compound	case	functional	remark	shortest bond length from Ni to Cl [Å]	longest bond length from Ni to Cl [Å]	shortest bond length from Ni to water [Å]	longest bond length from Ni to water [Å]
aqueous [NiCl3(H2O)3]	octahedral, doublet	B3LYP-D4/C-PCM with no outer waters	spin-contaminated	2.238	2.252	2.017	2.145